Task: estimate the r²SCAN+rVV10 result for a loss peak (mostly the O-H stretch of hydrogen-bonded OH bonded to Si; the higher in wavenumber of 2 such) in the infrared difference spectrum (after less before, reacting groups only, field normal to the surface, 20 cm-1 line width) of the step O-H* + SiMe3Cl → O-SiMe3* + HCl on amorphous SiO2 with a surface OH density of 4.1 nm⁻² (in-plane cell area of 1.5 nm²) (remark: such values missed their lab check in r2SCAN+rVV10; one small patch, and a learned potential made the glass; the product may have lower forms).
Answer: harmonic vibrational wavenumber ν̃ 3676 1/cm